First-principles data

[HSE06 hybrid DFT] wurtzite ZnO, Zn-site Tc, charge +1, spin 2, about Cs symmetry, nucleus: Zn with 4 O at 1.93 to 2.03 Å, 2.99 Å from the atom with the most spin, mean of 2 alike: ⁶⁷Zn electric quadrupole coupling e²qQ/h = 21.9 MHz, asymmetry parameter η = 0.19, Voronoi spin population of the atom = 0.006 electrons, s-orbital spin population in the atom's PAW sphere = 0.003 electrons, p-orbital spin population in the atom's PAW sphere = -0.001 electrons, integrated d spin density inside the atomic PAW sphere = 0.003 electrons